Simulation summary

tetragonal TiNbCo<sub>4</sub> (P4<sub>1</sub>22, No. 91)
functional: optPBE-vdW
net magnetization: 0.2 μ_B/atom

TiVPtS6 (Cm)
functional: rev-vdW-DF2
net magnetization: 0.1 μ_B/atom

trigonal CsInVCl<sub>6</sub> (P312, No. 149), magnetic configuration: parallel
functional: r2SCANh
net magnetization: 0.3 μ_B/atom

orthorhombic CrPd<sub>2</sub>Cu (Fmmm, No. 69)
functional: r²SCAN
net magnetization: 0.0 μ_B/atom

tetragonal CrPt<sub>2</sub>In (P4/mmm, No. 123)
functional: r2SCAN+SOC
net magnetization: 0.0 μ_B/atom

tetragonal Fr<sub>2</sub>CuCl<sub>5</sub> (P4/mmm, No. 123)
functional: HSE06
remark: doubtful: the k-mesh, or the interpolation on it, may be too coarse
net magnetization: 0.2 μ_B/atom

tetragonal CrAlF<sub>6</sub> (P4/mmm, No. 123), magnetic configuration: parallel
functional: r²SCAN
net magnetization: 0.4 μ_B/atom

tetragonal Fe<sub>4</sub>CoPd<sub>3</sub> (P4/mmm, No. 123)
functional: MS1
net magnetization: 1.9 μ_B/atom

FeIr4In3 (P4/mmm)
functional: GAM
remark: doubtful: it relaxed to a cell whose proportions differ from the given one's by over 8%
net magnetization: 0.6 μ_B/atom

trigonal Cr<sub>3</sub>NbV<sub>2</sub>N<sub>6</sub> (P3m1, No. 156)
functional: HSE06
remark: doubtful
net magnetization: 0.4 μ_B/atom

U3O8 (P-62m), started as Amm2
functional: optB86b-vdW+U
net magnetization: 0.2 μ_B/atom

rhombohedral PbNiC<sub>2</sub>O<sub>6</sub> (R-3m, No. 166), P = 5 GPa
functional: M05-2X
net magnetization: 0.2 μ_B/atom